Formula, System, Method, Remark, Thermochemical threshold at 0 K [eV]
the gas-phase dissociative ionization e⁻ + Si2Me6 → SiMe3⁺ + SiMe3 + 2 e⁻, -, r2SCAN-D4//ωB97X-D3(BJ), not checked against measurements, 9.42
gas-phase dissociative ionization e⁻ + SnH3(NHMe) → SnH3⁺ + NHMe + 2 e⁻, -, CCSD(T)//ωB97X-D3(BJ), not checked against measurements, 10.48
the gas-phase dissociative electron attachment e⁻ + TaO(NH2) → Ta(NH2) + O⁻, -, CCSD(T)//ωB97X-D3(BJ), not checked against measurements, 6.74
gas-phase dissociative electron attachment e⁻ + i-C3F7I → CF3CICF3 + F⁻, parent molecule: heptafluoro-2-iodopropane, PBE0-D3(BJ)//ωB97X-D3(BJ), not checked against measurements, 1.03
gas-phase dissociative electron attachment e⁻ + GeH(NMe2)2 → Ge(NMe2)2⁻ + H, -, B2GP-PLYP-D3(BJ)//ωB97X-D3(BJ), not checked against measurements, 1.24
gas-phase dissociative electron attachment e⁻ + Ti(C5Me5)(OMe)2 → Ti(C5Me5)(OMe) + OCH3⁻, -, ωB97M-V//ωB97X-D3(BJ), not checked against measurements, 2.99
dissociative electron attachment to gas-phase WF₂ yielding WF⁻ + F, -, B2GP-PLYP-D3(BJ)//ωB97X-D3(BJ), not checked against measurements; a ground state's spin is unsure, 5.30
dissociative electron attachment to gas-phase SiHFClBr yielding F⁻ and SiHClBr, -, B2GP-PLYP-D3(BJ)//ωB97X-D3(BJ), not checked against measurements, 3.15
gas-phase dissociative electron attachment e⁻ + Zn(NEtMe) → Zn + NEtMe⁻, -, CCSD(T)//ωB97X-D3(BJ), not checked against measurements, -0.05
dissociative electron attachment to gas-phase AlBr₂I yielding AlBrI⁻ + Br, -, B2GP-PLYP-D3(BJ)//ωB97X-D3(BJ), not checked against measurements, 1.62
the gas-phase ion-pair formation e⁻ + Ga(NMe2) → Ga⁺ + NMe2⁻ + e⁻, -, r2SCAN-D4//ωB97X-D3(BJ), not checked against measurements, 8.74
gas-phase dissociative ionization e⁻ + GeCl2(NHMe2) → GeCl(NHMe2) + Cl⁺ + 2 e⁻, -, PBE0-D3(BJ)//ωB97X-D3(BJ), not checked against measurements, 17.12
the gas-phase dissociative electron attachment e⁻ + Al(vinyl)Cl → AlCl + C2H3⁻, -, CCSD(T)//ωB97X-D3(BJ), not checked against measurements, 1.10
the gas-phase dissociative ionization e⁻ + MoHF5 → MoF5 + H⁺ + 2 e⁻, -, CCSD(T)//ωB97X-D3(BJ), not checked against measurements; some of this molecule's thresholds have a large triples correction, 14.77
dissociative electron attachment to gas-phase ZnCl(OAc) producing ZnCl⁻ and OAc, -, PBE0-D3(BJ)//ωB97X-D3(BJ), not checked against measurements, 2.07
the gas-phase dissociative electron attachment e⁻ + AsOF3 → AsOF2⁻ + F, -, PBE0-D3(BJ)//ωB97X-D3(BJ), not checked against measurements, 0.22
dissociative electron attachment to gas-phase AlH₃(AsH₃) yielding H⁻ and AlH₂(AsH₃), -, CCSD(T)//ωB97X-D3(BJ), not checked against measurements, 2.87
gas-phase dissociative electron attachment e⁻ + ScH(OMe)2 → ScH(OMe) + OCH3⁻, -, B2GP-PLYP-D3(BJ)//ωB97X-D3(BJ), not checked against measurements, 3.65
reaction TaCl₄(NH₂)(g) + e⁻ → TaCl₃(NH₂)⁺(g) + Cl⁻(g) + e⁻, -, PBE0-D3(BJ)//ωB97X-D3(BJ), not checked against measurements, 7.08
reaction WCl₃Br(g) + e⁻ → WCl₃⁺(g) + Br⁻(g) + e⁻, -, B2GP-PLYP-D3(BJ)//ωB97X-D3(BJ), not checked against measurements; a ground state's spin is unsure, 8.27
gas-phase EI fragmentation pathway ZnHF + e⁻ → ZnH + F⁺ + 2e⁻, -, CCSD(T)//ωB97X-D3(BJ), not checked against measurements, 22.92
gas-phase dissociative ionization e⁻ + CuF(vtms) → CuF + SiMe3(vinyl)⁺ + 2 e⁻, vtms: vinyltrimethylsilane, PBE0-D3(BJ)//ωB97X-D3(BJ), not checked against measurements, 10.96
Ga(PH₃)⁺ + H + 2e⁻ channel in electron ionization of gaseous GaH(PH₃), -, CCSD(T)//ωB97X-D3(BJ), not checked against measurements, 8.17
gas-phase dissociative electron attachment e⁻ + Si(NMe2)3(OH) → Si(NMe2)2(OH) + NMe2⁻, -, PBE0-D3(BJ)//ωB97X-D3(BJ), not checked against measurements, 3.64
gas-phase ion-pair formation e⁻ + InH(NMe2)2 → InH(NMe2)⁺ + NMe2⁻ + e⁻, -, B2GP-PLYP-D3(BJ)//ωB97X-D3(BJ), not checked against measurements, 8.47
gas-phase EI fragmentation pathway SiCl₂I₂ + e⁻ → SiClI₂ + Cl⁺ + 2e⁻, -, r2SCAN-D4//ωB97X-D3(BJ), not checked against measurements, 17.29
reaction CoOI(g) + e⁻ → CoO⁺(g) + I⁻(g) + e⁻, -, ωB97M-V//ωB97X-D3(BJ), not checked against measurements, 8.40
gas-phase EI fragmentation pathway HCHO + e⁻ → HCO + H⁺ + 2e⁻, -, B2GP-PLYP-D3(BJ)//ωB97X-D3(BJ), not checked against measurements, 17.20
the gas-phase dissociative electron attachment e⁻ + (SiF3)2O → SiF3O⁻ + SiF3, parent molecule: hexafluorodisiloxane, ωB97M-V//ωB97X-D3(BJ), not checked against measurements, 2.04
GeI₃⁺ + H + 2e⁻ channel in electron ionization of gaseous GeHI₃, -, B2GP-PLYP-D3(BJ)//ωB97X-D3(BJ), not checked against measurements, 10.39
dissociative attachment of a free electron to an isolated BrF molecule producing Br and F⁻, -, r2SCAN-D4//ωB97X-D3(BJ), not checked against measurements, -0.75
gas-phase dissociative ionization e⁻ + SnMe(OH)2 → SnMe(OH)⁺ + OH + 2 e⁻, -, B2GP-PLYP-D3(BJ)//ωB97X-D3(BJ), not checked against measurements, 10.57